Simulation summary

Q: What does DFT (r2SCAN) give for a neutral palladium vacancy (VPd) in YPdAl5 in P4/mmm, #123 (28 atoms per supercell, pure elements as reference)?
A: The formation energy E_f is 3.3 eV.

Q: What does DFT (r2SCAN) give for a neutral tungsten-on-molybdenum antisite (WMo) in W3Mo in P4/mmm, #123 (32-atom simulation cell)?
A: The average nearest-neighbor outward relaxation at the defect site is 0.003 Å and the maximum host-atom displacement is 0.003 Å.